Simulation summary

Li3PS4 (Pmn21) | r²SCAN+rVV10 | net spin moment: 0.00 μB per atom
Si2O3(OH)2·2H2O (Cc) | r²SCAN+rVV10 | mean atomic volume: 12.0 Å3/atom
CuCrVO5 (C2/c) | r²SCAN+U | maximum local moment m_max: 2.36 Bohr magnetons | volume magnetization μ_0M: 0.00 T | energy advantage of parallel spin alignment over the best alternative arrangement: -4 meV per magnetic atom
RbLi2InBr4 (Amm2) | r²SCAN+rVV10 | ρ_calc: 3.73 g/cm^3 | decomposition energy ΔE_d (compound minus competing phases): 32 meV/atom | cohesive energy per atom: 3.10 eV/atom